When YTaBr4Cl4 in No. 3 is calculated with HSE06@PBE, the computed band gap is 2.7 eV. We ran DFT-PBE on the (10-10) surface of 2H-SiC in P63mc (8.0 Å film, hydrogen-capped) and found that its ionization potential is 5.0 eV.